Simulation summary

Task: estimate the PBE0-D3(BJ)/SMD//B3LYP-D4 result for Si–N bond cleavage by HF2⁻ at SiF2-NH in the SiF2NH(SiH2NH) ring (silicon nitride cluster model) in aqueous solution (explicit solvation by 3 further H2O, 1 mol dm⁻³ etchant, by an associative mechanism) (remark: this method missed its lab check; in ωB97M-V/SMD it lies below a neighboring minimum, so is no barrier from that side).
Answer: Gibbs energy of the first transition state relative to the separated reactants (Si-F forms, 25 °C) 31.6 kJ/mol

Q: What does r2SCAN+rVV10//rev-vdW-DF2 give for SiH3CH3(a) → SiH2CH3(a) + H(a) on Si-terminated NbSi2(10-12) predosed to a coverage of 9.1 Cl atoms/nm² (simulation cell of 1.53 nm² in the surface plane) (remark: the same calculation in rev-vdW-DF2 missed its lab check on clean surfaces' barriers; the surface itself rearranges; an adsorbed state may be short-lived; the layer has a lower arrangement that the search missed; the layer rearranges into a higher form than its reference, and a lower one may exist; the search may have missed a lower arrangement of the layer; may include a further rebuilding of the surface; the barrier may be far too high, as the top wasn't joined to the reactant; getting through the layer probably has a higher barrier; no saddle, as the path falls straight to the products)?
A: The energy of the proposed path's top above the adsorbed reactant is 0.52 eV.